According to r²SCAN, MgCu2-type Al₂Sr has a phonon-limited resistivity at 300 K of 17.1 μΩ cm. According to r²SCAN, Pd [Fm-3m] (-1% biaxial strain in the (001) plane) has a phonon-limited resistivity at 300 K of 9.7 μΩ cm. Measurements on unstrained Pd (Fm-3m) find a resistivity of 10.8 μΩ cm (bulk value).